First-principles data

compound & case & theory & remark & preferred charge state in the p-type limit (Fermi level at the Si0.5Ge0.5 VBM) [e] & thermodynamically stable charge state at EF = E_CBM in Si0.5Ge0.5 [e] \\
\hline
interstitial H near the interface of HfO2/SiO2 on Si0.5Ge0.5(001) strained to Si & 6.7 Å into the Si0.5Ge0.5 from interface 1, the upper (001) face of Si0.5Ge0.5 against SiO2, bonded to 1 Ge + 1 Si at charge +1, bonded to 1 Si at charge -1 & DFT-HSE06 & one site in one model; shallow levels aren't counted; includes a wider rearrangement of the stack; its depth differs with its charge & 1 & -1 \\
SiO2 on Si0.5Ge0.5(001) strained to Si & Si dangling bond (backed by two Si and one Ge, a model of the Pb1 centre) near the interface, 1.0 Å into the Si0.5Ge0.5 from interface 1 & DFT-r2SCAN & one site in one model; shallow levels aren't counted & 0.00 & -1 \\
interstitial H near the interface of Si0.5Ge0.5 strained to Si(001) & 4.1 Å into the Si from interface 1, bonded to 2 Si at charge +1, bonded to 1 Si at charge -1 & TASK & one site in one model; shallow levels aren't counted & 1 & -1 \\